{"formula": "gas-phase reaction CoF2 + H2 → CoHF + HF", "xc": "PBE0-D3(BJ)", "remark": "not checked against measurements; the saddle lies below the separated products; oxidative addition wasn't searched", "apparent enthalpy barrier of the single step at 298 K, relative to infinitely separated reactants [kJ mol⁻¹]": 82.8, "Eyring activation entropy of one step at 298 K and 1 bar, with separated reactants as reference [J/(mol K)]": -88}
{"formula": "aqueous half-reaction [CrO2Cl(OH)] + 2 H2O + 3 H⁺ + 3 e⁻ ⇌ [CrCl(OH)2(H2O)3]", "xc": "ωB97M-V/C-PCM//B3LYP-D4 with no outer waters", "remark": "the same calculation in ωB97M-V/SMD missed its lab check", "E° vs SHE [V]": 1.50}
{"formula": "Ru(10-10) with one top-layer Ru atom replaced by Ge", "xc": "r2SCAN+rVV10 on rescaled rev-vdW-DF2 geometries", "remark": "the same calculation in rev-vdW-DF2 missed its lab check on pure metals", "energy to replace one ruthenium atom with germanium using the elemental solids as reservoirs [eV]": -1.89, "ΔE_seg (this site minus the equivalent site at 4.6 Å depth) [eV]": -2.14}
{"formula": "an O vacancy holding two H in amorphous In-Ga-Zn oxide (In:Ga:Zn = 1:1:4)", "case": "mean over sites", "xc": "HSE06 (relaxed in HSE06) + transition-state theory with r2SCAN prefactors", "remark": "a learned potential made the glass; not checked against measurements", "log10 rate constant (s⁻¹) at 100 °C for M–H → M′–H transfer over the lowest barrier, q = 0": 2.5, "log10 rate constant (s⁻¹) at 250 °C for M–H → M′–H transfer over the lowest barrier, q = 0": 5.4, "log10 rate constant (s⁻¹) at 400 °C for M–H → M′–H transfer over the lowest barrier, q = 0": 7.1}
{"formula": "aqueous oxidation of the Si-Si bond of Si(OH)-Si at a corner of a ten-atom cage cut from silicon and capped with H, as on a (111) face (a cluster model of silicon) by peracetic acid", "case": "3 additional explicit water molecules, 1 M etchant, stepwise oxidation", "xc": "PBE0-D3(BJ)/SMD//B3LYP-D4", "remark": "this method missed its lab check", "Δ‡G at 25 °C (greatest increase from the reactants or any preceding local minimum) [kJ mol⁻¹]": 81.4, "log₁₀(k_TST/s⁻¹) per bond (25 °C, [etchant] = 1 M)": -1.5}
{"formula": "aqueous Si-O scission with HF as the etching species (Si(OSiH₃)₃-OSiH₃ cluster for SiO₂)", "case": "associative attack at 1 molar etchant, with 3 more water molecules included explicitly", "xc": "LC-ωPBE-D3(BJ)/SMD//B3LYP-D4", "remark": "this method missed its lab check; the change with temperature is unreliable", "log₁₀(k_TST/s⁻¹) per bond (80 °C, [etchant] = 1 M)": 0.9}
{"formula": "*CH₂C(O)N → *CH₂CN + *O over Cu(111)", "xc": "rev-vdW-DF2", "remark": "this method missed its lab check", "activation energy from the adsorbed reactant [eV]": 0.85}
{"formula": "adsorbed cyclo[CH(SiCl₂)CHCHCHCH] on the Ru/Si-terminated CsCl-type RuSi(110) surface", "xc": "r2SCAN+rVV10//rev-vdW-DF2", "remark": "the same calculation in rev-vdW-DF2 missed its lab check", "formation energy relative to HCl(g), SiH₄(g), CH₄(g) and H₂(g) [eV]": 2.58}
{"formula": "cubic diamond (carbon)", "case": "diffusion of interstitial arsenic, path: the lowest for long-range travel, charge +1", "xc": "r2SCAN meta-GGA", "remark": "a change of spin could lower the barrier", "E_m [eV]": 8.33}
{"formula": "gas-phase DEA reaction SbCl₂Br + e⁻ → SbCl₂⁻ + Br", "xc": "ωB97M-V//ωB97X-D3(BJ)", "remark": "not checked against measurements; a ground state's spin is unsure", "thermochemical threshold E_th(0 K) [eV]": 0.81}
{"formula": "h-BN-like ZnO with 16.7% Mg substitution on the cation sublattice, layers constrained to be planar", "case": "zero pressure, one Zn₄₀Mg₈O₄₈ SQS", "xc": "r2SCAN+rVV10", "average AIM (Bader) charge of Zn [e]": 1.31, "average AIM (Bader) charge of Mg [e]": 1.74, "average AIM (Bader) charge of O [e]": -1.38}
{"formula": "ScF₃(100) (5-fold-coordinated site)", "case": "ligand transfer F* + AlCl(CH3)2 → CH3* + AlFCl(CH3), which hands CH3 to a top Sc atom (originally bonded to 5 F), surface unit cell of 1.62 nm²", "xc": "transition-state theory on HSE06-D3(BJ)//r2SCAN+rVV10", "remark": "r2SCAN+rVV10 missed its lab check on barriers; a higher saddle may lie on the way; a lower path may exist; the barrier may be largely the molecule's release from another site; the products lie above the transition state", "log10 of the rate constant (s⁻¹) from the adsorbed state at 150 °C": 1.8, "log10 of the rate constant (s⁻¹) from the adsorbed state at 250 °C": 3.6, "log10 of the rate constant (s⁻¹) from the adsorbed state at 350 °C": 4.8}
{"formula": "Li-doped wurtzite Zn₀.₆₇Mg₀.₃₃O with 4.17% cation substitution and compensating O vacancies on 2.08% of O sites", "case": "zero pressure, one Zn₃₀Mg₁₆Li₂O₄₇ SQS", "xc": "DFT-LDA", "remark": "the same calculation in r2SCAN+rVV10 missed its lab check", "ε_∞,⊥": 3.92, "electronic dielectric constant along [0001]": 4.00}
{"formula": "cubic rhodium aluminide", "sg": "Pm-3m, no. 221", "case": "suspended 0.57 nm diameter [111]-oriented nanowire, 10 atoms per unit cell, composition Al₅Rh₅", "xc": "RPBE on rescaled r2SCAN geometries", "theoretical band gap [eV]": 0.05}
{"formula": "methylated amorphous SiO2 (a model of SiOCH), with 2.8 Si-CH3 and 1.4 OH per nm²", "case": "reaction [C2H3O2]* + Ru(PhEt)(Et-chd) → [C2H3O2]Ru(PhEt)* + Et-chd (Ru(PhEt)(Et-chd) = (1-ethyl-1,4-cyclohexadiene)(ethylbenzene)ruthenium) at a full inhibitor layer of acetic acid (bound by AcOH + OH* → C2H3O2* + H2O; 0.7 per nm²), 1.45 nm² cell, gas at 10 Pa", "xc": "transition-state theory on ωB97M-V//r2SCAN+rVV10", "remark": "not checked against measurements; crowded by its periodic images; no saddle was found; one patch of a glass that a learned potential made; the products lie above the transition state; the slab may have a lower form; with estimated vibrations", "log₁₀ of the net reaction rate per surface site (s⁻¹) at 150 °C, side reactions ignored": -30.1, "log₁₀ of the net reaction rate per surface site (s⁻¹) at 250 °C, side reactions ignored": -24.3, "log₁₀ of the net reaction rate per surface site (s⁻¹) at 350 °C, side reactions ignored": -20.4}
{"formula": "the Σ3 (11 11 -1)/(115)[1-10] asymmetric tilt grain boundary in fcc Rh", "xc": "LAK + Landauer transport", "remark": "the same calculation in r2SCAN missed its lab check; may include another fault beside the boundary", "AR [fΩ m²]": 0.237, "mean electron reflection probability for incidence from the (11 11 -1) grain [%]": 35.3, "mean electron reflection probability for incidence from the (115) grain [%]": 36.6, "ballistic Landauer conductance per unit area [×10¹⁵ S/m²]": 1.517}